Simulation summary

DFT (PBEsol) gives HfSiN2O (Cc) (remark: doubtful: it includes the strain energy of another functional's geometry) a formation energy per atom of -1.84 eV/atom.
SevenNet-l3i5+D3(BJ) (machine-learned potential) gives Ba2SrTi3O9 (Pmm2) ([001] axis strained uniaxially by -1.2%) an E_strained − E_unstrained of 0.592 meV/atom and a uniaxial stress (tension positive) of -1.324 GPa.